| formula | case | functional | remark | result |
|---|---|---|---|---|
| NH2O⁻-induced splitting of GeH3-SiH3 (SiGe model cluster) at its Ge–Si bond under aqueous conditions | 3 further explicit waters, etchant at 1 mol/L, direct path with no adduct | ωB97M-V/C-PCM//B3LYP-D4 | this method missed its lab check; the change with temperature is unreliable; ωB97M-V's barriers for Ge and SiGe are far above those from measured etch rates | log10(k_Eyring/s⁻¹) per bond at 80 °C with 1 mol/L etchant -5.9 |
| the aqueous cleavage of the In-N bond of In(OH)2(H2O)-NHIn(OH)2(H2O) (a cluster model of InN) by acid hydrolysis with H3O⁺ | 3 further explicit waters, etchant at 1 mol/L, hydrolysis | r2SCAN-D4/SMD//B3LYP-D4 | this method missed its lab check; the change with temperature is unreliable; the metal has fewer neighbors than in many solids, so may react far more easily than its film; the metal may hold too few waters; ωB97M-V's barriers on metals are below measured ones; forms with a further bridge, which can be much lower, were left out | log10(k_Eyring/s⁻¹) per bond at 80 °C with 1 mol/L etchant 1.8; log10(k_Eyring/s⁻¹) per bond at 160 °C with 1 mol/L etchant 4.0 |
| aqueous-phase Si-H oxidation of SiF3-H by H2O2 with HF | 3 further explicit waters, etchant at 1 mol/L, its parts already together, multistep oxidation | r2SCAN-D4/SMD//B3LYP-D4 | this method missed its lab check; the change with temperature is unreliable | log10 of the Eyring rate constant per bond (s⁻¹) at 80 °C and 1 M preassociated etchant 6.8 |
| the aqueous cleavage of the Ge-H bond of Ge(SiH3)3-H (a cluster model of SiGe) by water (helped by NH3) | 3 further explicit waters, etchant at 1 mol/L, direct path with no adduct | LC-ωPBE-D3(BJ)/SMD//B3LYP-D4 | this method missed its lab check; the change with temperature is unreliable; ωB97M-V's barriers for Ge and SiGe are far above those from measured etch rates | log10(k_Eyring/s⁻¹) per bond at 80 °C with 1 mol/L etchant -10.0 |
| aqueous-phase Si–O bond scission in the SiO2 cluster model Si(OSiH3)3-OSiH3 by HO2⁻ without O–O cleavage in the anion | 3 further explicit waters, etchant at 1 mol/L, associative path | r2SCAN-D4/SMD//B3LYP-D4 | this method missed its lab check; the change with temperature is unreliable | log10(k_Eyring/s⁻¹) per bond at 80 °C with 1 mol/L etchant 3.3 |
| aqueous-phase hydrolysis of the In-N linkage by water in the In(NH2)2(NH3)-NHIn(NH2)2(NH3) cluster representing InN | 3 further explicit waters, in pure water, hydrolysis | r2SCAN-D4/SMD//B3LYP-D4 | this method missed its lab check; the change with temperature is unreliable; the metal has fewer neighbors than in many solids, so may react far more easily than its film; the metal may hold too few waters; ωB97M-V's barriers on metals are below measured ones; forms with a further bridge, which can be much lower, were left out | log10 of the pseudo-first-order Eyring rate constant per bond in s⁻¹ at 80 °C in pure water 6.5; log10 of the pseudo-first-order Eyring rate constant per bond in s⁻¹ at 160 °C in pure water 7.6 |
| the aqueous cleavage of the Hf-O bond of Hf(OH)3-OHf(OH)3 (a cluster model of HfO2) by HF | 4 further explicit waters, etchant at 1 mol/L, a path on which the metal first binds the new group | r2SCAN-D4/SMD//B3LYP-D4 | this method missed its lab check; the change with temperature is unreliable; the metal has fewer neighbors than in many solids, so may react far more easily than its film; the metal may hold too few waters; ωB97M-V's barriers on metals are below measured ones; forms with a further bridge, which can be much lower, were left out | log10(k_Eyring/s⁻¹) per bond at 80 °C with 1 mol/L etchant 5.8 |
| the aqueous cleavage of the Ga-N bond of Ga(OH)2(H2O)-NHGa(OH)2(H2O) (a cluster model of GaN) by H2O2 (keeping its O-O bond) | 3 further explicit waters, etchant at 1 mol/L, a path on which the metal first binds the new group | r2SCAN-D4/SMD//B3LYP-D4 | this method missed its lab check; the metal has fewer neighbors than in many solids, so may react far more easily than its film; the metal may hold too few waters; ωB97M-V's barriers on metals are below measured ones; forms with a further bridge, which can be much lower, were left out | log10(k_Eyring/s⁻¹) per bond at 25 °C with 1 mol/L etchant -0.4 |
| Si–N bond-breaking reaction between HF and Si(OH)3-NHSiH3 (silicon nitride in the cluster approximation) under aqueous conditions | 2 further explicit waters, etchant at 1 mol/L, associative path | r2SCAN-D4/SMD//B3LYP-D4 | this method missed its lab check; the change with temperature is unreliable; ωB97M-V's Si-N barriers are far below those from measured etch rates | log10(k_Eyring/s⁻¹) per bond at 80 °C with 1 mol/L etchant 4.4 |
| aqueous-phase oxidation of the silicon–germanium bond in SiH(OH)2-GeH3 (a model cluster for SiGe) using H2O2 as the oxidant along with HF | 3 further explicit waters, etchant at 1 mol/L, its parts already together, multistep oxidation | PBE0-D3(BJ)/SMD//B3LYP-D4 | this method missed its lab check; the change with temperature is unreliable; ωB97M-V's barriers for Ge and SiGe are far above those from measured etch rates | log10 of the Eyring rate constant per bond (s⁻¹) at 80 °C and 1 M preassociated etchant 1.4 |
| the aqueous cleavage of the Si-O bond of Si(OSiH3)(OH)F-OSiH3 (a cluster model of SiO2) by H2PO4⁻ | 3 further explicit waters, etchant at 1 mol/L, associative path | PBE0-D3(BJ)/SMD//B3LYP-D4 | this method missed its lab check; the change with temperature is unreliable | log10(k_Eyring/s⁻¹) per bond at 80 °C with 1 mol/L etchant 6.0; log10(k_Eyring/s⁻¹) per bond at 160 °C with 1 mol/L etchant 5.3 |
| the aqueous cleavage of the Ti-O bond of Ti(OSiH3)2(OH)-OSiH3 (a cluster model of a silicate of Ti) by HCl | 3 further explicit waters, etchant at 1 mol/L, its parts already together, a path on which the metal first binds the new group | LC-ωPBE-D3(BJ)/SMD//B3LYP-D4 | this method missed its lab check; the change with temperature is unreliable; the metal has fewer neighbors than in many solids, so may react far more easily than its film; the metal may hold too few waters; ωB97M-V's barriers on metals are below measured ones; forms with a further bridge, which can be much lower, were left out | log10 of the Eyring rate constant per bond (s⁻¹) at 80 °C and 1 M preassociated etchant 5.2 |
| Ge-Ge bond-breaking attack of OH⁻(aq) on the Ge(GeH3)(OH)2-GeH3 cluster model of germanium | no further explicit waters, etchant at 1 mol/L, associative path | ωB97M-V/C-PCM//B3LYP-D4 | this method missed its lab check; the change with temperature is unreliable; with so few waters the barrier may be far off; ωB97M-V's barriers for Ge and SiGe are far above those from measured etch rates | log10(k_Eyring/s⁻¹) per bond at 80 °C with 1 mol/L etchant 6.8 |
| the aqueous cleavage of the Si-O bond of Si(CH2CH2CF3)(CH3)2-OSiH3 (a cluster model of a silylated oxide or low-k film) by acid hydrolysis with H3O⁺ | 3 further explicit waters, etchant at 1 mol/L, associative path | ωB97M-V/C-PCM//B3LYP-D4 | this method missed its lab check; the change with temperature is unreliable; probably too high, as the hydronium must stay beside the bond | log10(k_Eyring/s⁻¹) per bond at 80 °C with 1 mol/L etchant -3.9; log10(k_Eyring/s⁻¹) per bond at 160 °C with 1 mol/L etchant -2.6 |
| the aqueous cleavage of the Si-C bond of Si(OH)-CH2 at a corner of the cage Si4(CH2)6, whose other corners bear H (a cluster model of SiC) by OH⁻ | 3 further explicit waters, etchant at 1 mol/L, associative path | LC-ωPBE-D3(BJ)/SMD//B3LYP-D4 | this method missed its lab check; the change with temperature is unreliable | log10(k_Eyring/s⁻¹) per bond at 80 °C with 1 mol/L etchant -10.0 |
| wet-etch step in which HF and H3O⁺ in water jointly break the Ge-Si bond of the SiGe cluster model Ge(SiH3)3-SiH3 | 3 further explicit waters, etchant at 1 mol/L, its parts already together, direct path with no adduct | r2SCAN-D4/SMD//B3LYP-D4 | this method missed its lab check; the change with temperature is unreliable; a lower path may exist; ωB97M-V's barriers for Ge and SiGe are far above those from measured etch rates | log10 of the Eyring rate constant per bond (s⁻¹) at 80 °C and 1 M preassociated etchant -17.2 |
| HCl-mediated Sc–O bond scission in the Sc2O3 model cluster Sc(OH)F(H2O)-OSc(OH)2(H2O) in water | 3 further explicit waters, etchant at 1 mol/L, its parts already together, a path on which the metal first binds the new group | ωB97M-V/C-PCM//B3LYP-D4 | this method missed its lab check; the change with temperature is unreliable; the metal has fewer neighbors than in many solids, so may react far more easily than its film; the metal may hold too few waters; ωB97M-V's barriers on metals are below measured ones; forms with a further bridge, which can be much lower, were left out | log10 of the Eyring rate constant per bond (s⁻¹) at 80 °C and 1 M preassociated etchant 4.0 |
| the aqueous cleavage of the Si-Ge bond of Si(OH)2F-GeH3 (a cluster model of SiGe) by water | 3 further explicit waters, in pure water, associative path | LC-ωPBE-D3(BJ)/SMD//B3LYP-D4 | this method missed its lab check; the change with temperature is unreliable; ωB97M-V's barriers for Ge and SiGe are far above those from measured etch rates | log10 of the pseudo-first-order Eyring rate constant per bond in s⁻¹ at 80 °C in pure water -1.4; log10 of the pseudo-first-order Eyring rate constant per bond in s⁻¹ at 160 °C in pure water -0.4 |
| Ti–O scission reaction between HCl and a water-solvated titanium silicate cluster (TiF3-OSi(OH)3) | 3 further explicit waters, etchant at 1 mol/L, its parts already together, a path on which the metal first binds the new group | r2SCAN-D4/SMD//B3LYP-D4 | this method missed its lab check; the change with temperature is unreliable; rough, as its top isn't a saddle; the metal has fewer neighbors than in many solids, so may react far more easily than its film; the metal may hold too few waters; ωB97M-V's barriers on metals are below measured ones; forms with a further bridge, which can be much lower, were left out | log10 of the Eyring rate constant per bond (s⁻¹) at 80 °C and 1 M preassociated etchant 6.8 |
| oxidative attack of Br2 on the Al–As bond of the Al(OH)2(H2O)–AsH2 cluster model of AlAs in water | 3 further explicit waters, etchant at 1 mol/L, multistep oxidation | r2SCAN-D4/SMD//B3LYP-D4 | this method missed its lab check; the change with temperature is unreliable; rough, as its top isn't a saddle; the metal has fewer neighbors than in many solids, so may react far more easily than its film; the metal may hold too few waters; ωB97M-V's barriers on metals are below measured ones | log10(k_Eyring/s⁻¹) per bond at 80 °C with 1 mol/L etchant 11.0 |
| Si–N bond-breaking reaction between H2SO4 and SiF3-NHSiH3 (silicon nitride in the cluster approximation) under aqueous conditions | 3 further explicit waters, etchant at 1 mol/L, its parts already together, associative path | LC-ωPBE-D3(BJ)/SMD//B3LYP-D4 | this method missed its lab check; the change with temperature is unreliable; counts from a minimum that may not be reached; rough, as its top isn't a saddle; ωB97M-V's Si-N barriers are far below those from measured etch rates | log10 of the Eyring rate constant per bond (s⁻¹) at 80 °C and 1 M preassociated etchant 4.0 |
| Mo–N bond scission in MoO2(OH)-NHMoO2OH (oxidized Mo nitride surface cluster) by aqueous H2O2 with retention of the O–O bond | 3 further explicit waters, etchant at 1 mol/L, a path on which the metal first binds the new group | LC-ωPBE-D3(BJ)/SMD//B3LYP-D4 | this method missed its lab check; the change with temperature is unreliable; the metal has fewer neighbors than in many solids, so may react far more easily than its film; the metal may hold too few waters; ωB97M-V's barriers on metals are below measured ones; forms with a further bridge, which can be much lower, were left out | log10(k_Eyring/s⁻¹) per bond at 80 °C with 1 mol/L etchant 9.8 |
| HO2⁻-mediated oxidation of the Si-Si bond of SiF3-Si(SiH3)(GeH3)2 (cluster model for SiGe) in water | 3 further explicit waters, etchant at 1 mol/L, multistep oxidation | ωB97M-V/C-PCM//B3LYP-D4 | this method missed its lab check; the change with temperature is unreliable | log10(k_Eyring/s⁻¹) per bond at 80 °C with 1 mol/L etchant 7.3 |
| aqueous reaction between the NH2O⁻ anion and SiH3-H that breaks the Si–H bond | 3 further explicit waters, etchant at 1 mol/L, associative path | DLPNO-CCSD(T)/CBS//B3LYP-D4 plus ωB97M-V/SMD solvation | this method missed its lab check; the change with temperature is unreliable | log10(k_Eyring/s⁻¹) per bond at 80 °C with 1 mol/L etchant 0.3 |